DFT results

TiZn2O4 in P4122, Ga_Zn (4-fold site), on 1 of 8 sublattice sites; PBEsol+U (remark: doubtful); net spin magnetization integrated over the cell 0.018 μ_B; highest spin magnetic moment among all atomic sites 0.008 μ_B
Al5GaAs6 in Pmm2, Sn_As (site 2 of 4), on 1 of 12 sublattice sites; DFT-PBEsol; unit-cell edge length a 4.011 angstrom; cell length b 12.08 angstrom; c lattice constant 5.794 angstrom; doped-site bond distance d_avg, averaged over the 4 nearest neighbours 2.607 angstrom; relative change in volume per atom 2.242 %
CuScSe2 in I-42d, Cd substituting for Sc, 12.5% Cd; DFT (r2SCAN); unit-cell edge length a 5.739 angstrom; c lattice constant 11.82 angstrom; doped-site bond distance d_avg, averaged over the 4 nearest neighbours 2.646 angstrom; relative change in volume per atom 0.266 %
GaHf2Sb3 in P-4m2, W_Hf, with 12.5% tungsten; DFT (r2SCAN); mean density of states in a window of roughly ±0.4 eV centred on E_F 0.322 states/eV per atom